First-principles data

Formula, System, Functional, Remark, Lattice thermal conductivity at room temperature with defect scattering from the mass difference only [W m⁻¹ K⁻¹]
β-SiC, "Nb_C defect, charge +1, Nb relaxed off the site, no free-carrier scattering, 1e20 defects/cm³", r²SCAN + T-matrix and Boltzmann transport, this method missed its lab check on dopants that give free carriers; may not be converged in the phonon mesh, 214